Computed values

r²SCAN run on In3AlO6 (P-6m2), neutral Al-on-In antisite (5-fold site), 30-atom cell, from the pure elements (remark: doubtful) finished: defect formation energy = -4.58 eV
r²SCAN run on Ag₅Al₇ (P2/m), substitutional Si on the Al site (SiAl) (next to 7 Ag and 5 Al), 1 of 14 replaced finished: density of states within about 0.4 eV of the Fermi level = 0.306 states/eV per atom
r²SCAN+rVV10 run on CdCl2-type CoCl2 (R-3m), sheet, 3 layers finished: largest spin moment on one atom = 2.625 μB
vdW-DF-C09 run on (0001)-oriented Ti₆Al₂O surface (P3̄m1), 18.5 Å thick layer finished: work function = 4.16 eV
PBEsol run on (100)-oriented Ru₅Rh surface (C2/m), 9.4 Å thick layer finished: surface energy = 3.40 J/m2
HSE06 run on Sr2Pd3InSn4 (P-4m2), neutral Sn interstitial, 30-atom cell finished: density of states within about 0.4 eV of the Fermi level = 0.301 states/eV per atom
LAK run on RuRh₆Pd (P4/mmm), neutral Rh-on-Pd antisite (RhPd), calculated in a cell of 32 atoms finished: density of states within about 0.4 eV of the Fermi level = 1.207 states/eV per atom
r²SCAN+rVV10 run on ordered Hf₀.₆Zr₀.₄S₁.₈Te₀.₂ (Cm), 2D sheet, thickness of 2 layers (remark: doubtful) finished: electron affinity = 5.13 eV
MACE-MPA-0 (machine-learned potential) run on RuRhTe₄ (P2₁/c) finished: bulk modulus = 97 GPa
PBEsol run on rubidium tetrachlorochromate(II) (I4/mmm), (001) surface plane, 7.9 Å thick layer finished: density of states within about 0.2 eV of the Fermi level = 0.117 states/eV per atom, spin polarisation near the Fermi level = 100 %, largest spin moment on one atom = 3.523 μB
r²SCAN+D3(BJ) run on CuS2C2O6F6 (P-1), sheet, 1 layer finished: hole mass (harmonic mean over directions) = 2.666 m_e, largest spin moment on one atom = 0.756 μB
HSE06 run on MgSnP2O8 (C2/m), As substituting for P, 1 in 6 finished: lattice constant a = 7.993 Å, lattice constant b = 5.298 Å, lattice constant c = 6.631 Å, mean distance from the doped site to its 4 nearest neighbours = 1.677 Å, change in volume per atom = 1.405 %
r²SCAN run on (001)-oriented orthorhombic yttrium nickelate surface, 7.7 Å thick layer finished: surface energy = 1.53 J/m2
PBEsol+SOC run on DyMn2Ge2 (I4/mmm), (100) surface, 7.8 Å film finished: density of states within about 0.2 eV of the Fermi level = 1.850 states/eV per atom, largest spin moment on one atom = 4.488 μB, largest orbital moment on one atom, in size = 2.790 μB
r²SCAN run on MnBiSe₂Br, (001) thin film, about 13 Å thick, with antimony in place of the outermost bismuth finished: largest spin moment on one atom = 4.506 μB
r²SCAN run on CaH₄SeO₆ (C2/c), substitutional S on the O site (SO) (next to 2 H and 1 Se), 1 of 12 replaced finished: median energy of the optical transitions = 10.05 eV
LDA run on KHgC2N2I (Cmcm), In substituting for Hg, 1 in 6 (remark: doubtful: it includes the strain energy of another functional's geometry) finished: substitution energy = 0.94 eV
r²SCAN+D3(BJ)-ATM run on ordered Cu₂ZnSnTe₀.₂₅S₂.₇₅Se (P1) finished: theoretical widest gap near the Fermi level = 0.343 eV, theoretical gap between filled and empty levels = 0.343 eV
PBEsol run on (100)-oriented NdNi₂Ge₂ surface (I4/mmm), 8.1 Å thick layer finished: surface energy = 1.42 J/m2
r²SCAN+SOC run on VMoAs4 (Cm), (010) surface, 4.9 Å film finished: work function = 4.56 eV
vdW-DF3-opt2 run on hexagonal cadmium selenide, substitutional Be on the Cd site (BeCd), 25% Be doping finished: theoretical widest gap near the Fermi level = 0.779 eV, theoretical gap between filled and empty levels = 0.779 eV; vs experiment: undoped CdSe (P63mc): band gap = 1.74 eV (300 K)
LDA run on VSnS₂Se₂ (Pm) finished: density of states within about 0.4 eV of the Fermi level = 0.592 states/eV per atom, spin polarisation near the Fermi level = 19.32 %, largest spin moment on one atom = 0.548 μB
PET-OMat-S (machine-learned potential) run on TiV2Ir (F-43m), (110) surface, 6.4 Å film finished: surface energy = 2.37 J/m2
HSE06 run on Mg4Sc3Ag (P4/mmm), (110) surface, 12.3 Å film (remark: doubtful: it includes the strain energy of another functional's geometry) finished: surface energy = 1.07 J/m2
r²SCAN+D3(BJ) run on VSn₃SSe₇ (Pm) finished: energy of formation = -0.52 eV/atom
PBEsol run on ScMoC₂, (112̄0) thin film, ca. 8 Å thick, in the ordered crystal's own setting, outermost Sc sites occupied by Y finished: density of states within about 0.2 eV of the Fermi level = 0.455 states/eV per atom, spin polarisation near the Fermi level = -3.02 %, largest spin moment on one atom = 0.245 μB
HSE06 run on (100)-oriented BaZnBiSb surface (I4/mmm), 9.1 Å thick layer (remark: doubtful: it includes the strain energy of another functional's geometry) finished: surface energy = 0.43 J/m2
PBEsol run on NaAgTl₂F₆ (R3), substitutional Cd on the Tl site (CdTl) (6-fold site), 1 of 6 replaced finished: net spin moment of the cell = 1 μB, largest spin moment on one atom = 0.529 μB
PBEsol run on ordered Cd₀.₅Zn₀.₅PbAs₂ (I4̄) finished: energy of formation = 0.05 eV/atom
r²SCAN+SOC run on Sr3CaIr2Au2In8 (Cm) (remark: doubtful: it includes the strain energy of another functional's geometry) finished: energy of mixing from Sr2IrAuIn4 and Ca2IrAuIn4 in the Amm2 structure = 0.581 meV/atom
HSEsol run on ordered Hf₁.₅Zr₀.₅BiP (P3m1) finished: density of states within about 0.2 eV of the Fermi level = 0.215 states/eV per atom
HSE12 run on (112̄0)-oriented Ti₄SnBiN₂ surface (P6̄m2), 6.4 Å thick layer finished: work function = 3.77 eV